We ran r2SCAN on W<sub>5</sub>Au<sub>3</sub> [Im-3m] and found that its formation energy per atom is 0.71 eV/atom.
When CsCl-type RuSi is calculated with WC (remark: doubtful: it includes the strain energy of another functional's geometry), the formation energy per atom is -0.65 eV/atom. Experimentally, RuSi (phase not stated) has a formation enthalpy of -84.5 kJ/mol (298 K).
We ran PET-OMat-S (machine-learned potential) on ZnIn<sub>3</sub>Se<sub>3</sub>S [Pm-3m] and found that its formation energy per atom is -0.42 eV/atom.
When GeSc2SeS3 [Imm2] is calculated with PET-OMAD-S (machine-learned potential), the formation energy per atom is -1.35 eV/atom.
We ran PET-MAD-S 1.6 (machine-learned potential) on YSc<sub>2</sub>In<sub>2</sub>N<sub>5</sub> [Imm2] and found that its formation energy per atom is -1.24 eV/atom.
We ran PBEsol on InAlSe<sub>3</sub> [R3c] and found that its formation energy per atom is -0.62 eV/atom.
We ran optB88-vdW on SnGe<sub>2</sub>Si<sub>11</sub>C<sub>2</sub> [Cm] (remark: doubtful: it includes the strain energy of another functional's geometry) and found that its formation energy per atom is 0.30 eV/atom.
We ran r2SCAN+rVV10 on a two-dimensional structure of BiSbSeTe<sub>2</sub> [P2<sub>1</sub>/m] (1 monolayer) (remark: doubtful: it includes the strain energy of another functional's geometry) and found that its formation energy per atom is -0.22 eV/atom.
We ran rSCAN on a two-dimensional structure of Sn<sub>2</sub>PbGe<sub>3</sub>Se<sub>6</sub> (remark: doubtful: it includes the strain energy of another functional's geometry) and found that its formation energy per atom is -0.26 eV/atom.
When Ge<sub>2</sub>Sn<sub>3</sub>Si<sub>3</sub> [R3m] is calculated with PBEsol, the formation energy per atom is 0.12 eV/atom.
We ran revPBE on LaScTe [P4/nmm] (remark: doubtful: it includes the strain energy of another functional's geometry) and found that its formation energy per atom is -0.93 eV/atom.
We ran SevenNet-l3i5 (machine-learned potential) on a two-dimensional structure of Pb<sub>4</sub>SSe<sub>2</sub>Te and found that its formation energy per atom is -0.45 eV/atom.
When TaNb5O15 [P1] is calculated with r2SCAN, the formation energy per atom is -2.87 eV/atom.
We ran PBE on Cs<sub>5</sub>ClBr<sub>4</sub> [I4/m] (remark: doubtful: it includes the strain energy of another functional's geometry) and found that its formation energy per atom is -2.12 eV/atom.
When BVS<sub>4</sub> [I-4] is calculated with PET-OMat-S (machine-learned potential), the formation energy per atom is -0.43 eV/atom.
We ran PBEsol on Pt<sub>4</sub>AlGa<sub>7</sub> [P-43m] and found that its formation energy per atom is -0.62 eV/atom.
We ran LDA on Ti2Se3Te [P3m1] and found that its formation energy per atom is -0.94 eV/atom.
When 3R-MoSSe [R3m] is calculated with PET-OMAD-S+D3(BJ) (machine-learned potential), the formation energy per atom is -0.90 eV/atom.
We ran MACE-MPA-0+D3(BJ) (machine-learned potential) on a two-dimensional structure of InGa<sub>5</sub>Te<sub>5</sub>Se [Cm] (1 monolayer) and found that its formation energy per atom is -0.26 eV/atom.
We ran PW91 on a sheet of CrCl3 and found that its formation energy per atom is -1.27 eV/atom.
We ran PET-MAD-S 1.6 (machine-learned potential) on AlBN<sub>2</sub> [Cm] and found that its formation energy per atom is -1.17 eV/atom.
When IrPtSi2 [Pmc21] is calculated with LDA (remark: doubtful: it includes the strain energy of another functional's geometry), the formation energy per atom is -0.78 eV/atom.
When zinc-blende BP [F-43m] is calculated with PBEsol+D3(BJ), the formation energy per atom is -0.45 eV/atom. Experimentally, it has a formation enthalpy of -27.6 kcal/mol (cubic, 298 K).
We ran SevenNet-0 (machine-learned potential) on In6AlGaN8 [Cm] and found that its formation energy per atom is -0.16 eV/atom.
We ran WC on Hf4Ti4C5 [C2/m] (remark: doubtful: it includes the strain energy of another functional's geometry) and found that its formation energy per atom is -0.78 eV/atom.
When MoWO<sub>6</sub> [P4mm] is calculated with PBE, the formation energy per atom is -2.04 eV/atom.
When Ni<sub>6</sub>CuAg<sub>2</sub>In<sub>3</sub> [P-6m2] is calculated with PBEsol, the formation energy per atom is 0.08 eV/atom.
We ran PBEsol on a two-dimensional structure of TaW<sub>3</sub>S<sub>8</sub> (remark: doubtful: it includes the strain energy of another functional's geometry) and found that its formation energy per atom is -0.99 eV/atom.
When Pb<sub>2</sub>HfTiO<sub>6</sub> [I4/m] is calculated with MS2 (remark: doubtful: it includes the strain energy of another functional's geometry), the formation energy per atom is -2.56 eV/atom.
When Cu3TeS3Cl [R3m] is calculated with PET-OMat-S+D3(BJ) (machine-learned potential), the formation energy per atom is -0.30 eV/atom.
We ran PBE on NiAs-type SnCu [P6<sub>3</sub>/mmc] (remark: doubtful: it includes the strain energy of another functional's geometry) and found that its formation energy per atom is 0.12 eV/atom.
We ran PBE on CuGaS<sub>2</sub> [Pmn2<sub>1</sub>] and found that its formation energy per atom is -0.52 eV/atom.